First-principles data

CeMgPt (space group P-62m) was studied in r2SCAN, where its C_abs/V of a small sphere in water (400–700 nm) equals 23 μm²/μm³ and its C_abs/V of a small sphere in water (700–1350 nm) equals 5.9 μm²/μm³.